First-principles data

| Crystal | Symmetry | System | Method | Remark | Isotropic ²⁹Si hyperfine coupling a [MHz] | Axial ²⁹Si hyperfine coupling b (A∥ = a + 2b) [MHz] |
|---|---|---|---|---|---|---|
| 4H-SiC | P63mc | B on Si's site next to vanadium (V, which isn't a vacancy) on Si's site, 4H polytype, charge -1, spin 1/2, on the hexagonal site of Si and the quasi-cubic site of Si, about C1 symmetry, nucleus: Si with 4 C at 1.88 to 1.90 Å, 3.01 Å from the atom with the most spin | HSE06 | the isotropic part lacks core polarization | -22.0 | -1.16 |
| zincblende SiGe | - | substitutional nickel on the silicon site, an ordered alloy, charge -1, spin 1/2, about Cs symmetry, nucleus: Si with 4 Ge at 2.40 to 2.43 Å, 3.96 Å from the atom with the most spin, mean of 2 alike | DD-PBE0 on HSE06 geometries | not the lowest state that a search found; not HSE06's ground state; the isotropic part lacks core polarization | 3.89 | 0.53 |
| β-Si3N4 | P63/m | vanadium (V, which isn't a vacancy) on Si's site, charge -1, spin 1, about Cs symmetry, nucleus: Si with 4 N at 1.68 to 1.74 Å, 3.07 Å from the atom with the most spin | r2SCAN on HSE06 geometries | the isotropic part lacks core polarization | -8.71 | -0.76 |
| zircon-type HfSiO4 | - | substitutional manganese on the hafnium site, charge 0, spin 3/2, about C2v symmetry, nucleus: Si with 4 O at 1.63 to 1.64 Å, 3.68 Å from the atom with the most spin, mean of 2 alike | DD-PBE0 on HSE06 geometries | the isotropic part lacks core polarization | -3.50 | -0.43 |
| Si | - | manganese interstitial defect next to substitutional gold, charge +1, spin 3/2, about C3v symmetry, nucleus: Si with 4 Si at 2.34 to 2.42 Å and 1 Mn at 2.51 Å, 2.51 Å from the atom with the most spin, mean of 3 alike | DD-PBE0 on HSE06 geometries | may be spin-contaminated; sensitive to the k-mesh; the isotropic part lacks core polarization | 3.00 | 2.05 |
| alpha-quartz SiO2 | P3221 | Ga on Si's site next to interstitial Li, charge +1, spin 1/2, about C1 symmetry, nucleus: Si with 4 O at 1.59 to 1.70 Å, 1.7 Å from the atom with the most spin | DD-PBE0 on HSE06 geometries | HSE06, which gave the structure, may spread the hole too far; the isotropic part lacks core polarization | 31.1 | 0.69 |
| sinoite (Si2N2O) | - | substitutional cobalt on the silicon site, charge 0, spin 5/2, about C1 symmetry, nucleus: Si with 1 O at 1.60 Å and 3 N at 1.72 to 1.73 Å, 3.21 Å from the atom with the most spin | DD-PBE0 on HSE06 geometries | the isotropic part lacks core polarization | -3.05 | -0.88 |